Simulation summary

| Crystal | Symmetry | Method | Remark | Result |
|---|---|---|---|---|
| tetragonal La2PdAl | No. 123 | DFT (r2SCAN) | doubtful: it relaxed to a cell whose proportions differ from the given one's by over 8% | K_0 50 GPa |
| tetragonal CaCuOTe | No. 129 | WC | doubtful | average DOS within approximately ±0.2 eV of the Fermi level 0.760 states/eV per atom |
| rhombohedral NbVRu3Sn2 | No. 160 | mBEEF | doubtful: it includes the strain energy of another functional's geometry | formation energy -0.38 eV/atom |
| rhombohedral Bi3S4 | No. 166 | r²SCAN+D3(BJ) | - | unit-cell edge length a 4.188 Å; unit-cell edge length c 36.15 Å; ρ_calc 6.851 g cm⁻³; mean nearest-neighbour (NN) spacing 2.781 Å; minimum first-shell distance around Bi 2.723 Å; distance from bismuth to the furthest atom in its first coordination sphere 2.858 Å |